First-principles data

chalcopyrite MgGeAs₂(100) on hexagonal SrIn₂P₂(0001) / r²SCAN+rVV10 / work of separation W_sep 1.29 J m-2 / shortest film–substrate distance 2.60 Å / interfacial dipole shift -0.173 eV
Ca(111) on TiN(110) (rock salt structure) / r²SCAN+rVV10 / work of separation W_sep 2.69 J m-2 / work of adhesion (limited to the metal's work of cohesion) 1.12 J m-2 / contact angle θ 0 degrees / interface distance d_int 1.83 Å
L10 NbIr(101) on TiO₂(100) [P4₂/mnm] / r²SCAN+rVV10 (remark: this method failed a lab check: work of separation) / work of separation W_sep 2.55 J m-2
tetragonal Zr₂Ni(110) on pyrite-type PdSb₂(100), coincidence cell 2 / r²SCAN+rVV10 / work of separation W_sep 2.92 J m-2 / shortest film–substrate distance 2.67 Å / contact potential Vc -1.12 eV
fcc Al(110) on cubic Nb₃Sn(110), coincidence cell 4 / r²SCAN+rVV10 / work of separation W_sep 4.43 J m-2 / shortest film–substrate distance 2.66 Å / contact potential Vc 0.333 eV
L10 NbIr(101) on monoclinic Ga₂O₃(100) / r²SCAN+rVV10 (remark: this method failed a lab check: work of separation) / work of separation W_sep 1.85 J m-2
Fm-3m Au(111) on Cmcm MgTi2O5(001) / r²SCAN+rVV10 (remark: this method failed a lab check: work of separation) / work of separation W_sep 0.735 J m-2
β′-TaRu(110) on TiSi₂(010) [Cmcm], coincidence cell 2 / r²SCAN+rVV10 / work of separation W_sep 4.69 J m-2 / shortest film–substrate distance 2.41 Å / contact potential Vc -0.587 eV
rhombohedral RbTmS₂(0001) on cubic CaS(100) / r²SCAN+rVV10 / work of separation W_sep 0.157 J m-2 / shortest film–substrate distance 3.63 Å / interfacial dipole shift -0.626 eV
Pmmn CuTe(001) on F-43m BeSe(110) / r²SCAN+rVV10 (remark: this method failed a lab check: work of separation) / work of separation W_sep 0.219 J m-2
Fm-3m Pt(100) on P-3m1 Sm2O2Se(01-11) / r²SCAN+rVV10 (remark: this method failed a lab check: work of separation) / work of separation W_sep 1.78 J m-2
body-centered tetragonal In(101) on C15 NdMg₂(110), coincidence cell 3 / r²SCAN+rVV10 / work of separation W_sep 2.10 J m-2 / shortest film–substrate distance 2.92 Å / contact potential Vc 0.768 eV